First-principles data

According to DFT (PBEsol), InGaAlSb3 (space group P3m1, trigonal) has a unit-cell parameter a of 4.434 Å and a cell length c of 10.87 Å.
According to DFT (PBEsol), FeCoB (space group Fmmm, orthorhombic) has a unit-cell parameter a of 4.134 Å, a b-axis length of 6.944 Å and a cell length c of 7.123 Å.
At the r2SCAN meta-GGA level, Ga incorporated on the Au sublattice (Ga_Au) in Li2AuGe (space group F-43m, cubic) (1 in 8) shows a unit-cell parameter a of 6.169 Å, an average distance from the impurity site to the 8 nearest atoms of 2.694 Å and a relative change in volume per atom of -0.080 %.
When ScB2 (P6/mmm) is measured, a = 3.148, c = 3.515 Å (298 K) and the density is 3.67 g/cm³ (hexagonal, theoretical density). According to DFT (PBE), AlB2-type scandium diboride (space group P6/mmm, hexagonal) has a unit-cell parameter a of 3.144 Å, a cell length c of 3.528 Å, a crystal density of 3.660 g/cc, a mean NN distance of 2.054 Å and a mean bond length at the Sc site for 12-fold coordination of 2.531 Å.
At the DFT (PBE) level, N substituting for O (next to 4 Li and 2 Ti) in LiTiO2 (space group P4/mmm) (1 in 16) shows a unit-cell parameter a of 2.977 Å, a cell length c of 3.966 Å, an average distance from the impurity site to the 6 nearest atoms of 2.037 Å and a relative change in volume per atom of 0.210 %.
At the DFT (PBE) level, Ti2CN (space group R-3m, rhombohedral) shows a unit-cell parameter a of 3.030 Å, a cell length c of 14.89 Å, a crystal density of 5.124 g/cc, a mean NN distance of 2.142 Å and a smallest interatomic separation of 2.138 Å.
According to rev-vdW-DF2, Bi incorporated on the Mo sublattice (Bi_Mo) in WMoTe4 (space group P-3m1, trigonal) (16.7% Bi) has a unit-cell parameter a of 3.595 Å, a cell length c of 28.09 Å, an average distance from the impurity site to the 6 nearest atoms of 3.038 Å and a relative change in volume per atom of 3.130 %.
At the DFT (PBEsol) level, K4ZnPAs (space group R3m) shows a unit-cell parameter a of 5.615 Å, a cell length c of 26.27 Å, a crystal density of 2.276 g/cc, a mean NN distance of 2.840 Å and a smallest interatomic separation of 2.195 Å.
At the DFT (PBE) level, Al incorporated on the Ge sublattice (Al_Ge) in GeSi2O6 (space group C2, monoclinic) (16.7% Al) shows a unit-cell parameter a of 8.861 Å, a b-axis length of 5.010 Å, a cell length c of 5.582 Å, an average distance from the impurity site to the 4 nearest atoms of 1.757 Å and a relative change in volume per atom of 1.071 %.
According to DFT (PBEsol), TaNbW2O8 (space group Cmm2, orthorhombic) has a unit-cell parameter a of 6.972 Å, a b-axis length of 6.989 Å, a cell length c of 5.618 Å, a crystal density of 9.335 g/cc, a mean NN distance of 1.995 Å and a smallest interatomic separation of 1.938 Å.
According to DFT-LDA, Cd substituting for Al in Heusler TiRu2Al (space group Fm-3m) (1 in 8) has a unit-cell parameter a of 6.009 Å, an average distance from the impurity site to the 8 nearest atoms of 2.670 Å and a relative change in volume per atom of 1.230 %.
According to DFT-LDA, V2CO (space group R-3m, rhombohedral) has a unit-cell parameter a of 2.901 Å, a cell length c of 14.43 Å, a crystal density of 6.152 g/cc, a mean NN distance of 2.016 Å and a smallest interatomic separation of 1.964 Å.